With rev-vdW-DF2, we obtain for Pt3SSe5 (space group P3m1, no. 156) a lattice constant a of 3.750 Å and a lattice constant c of 14.89 Å.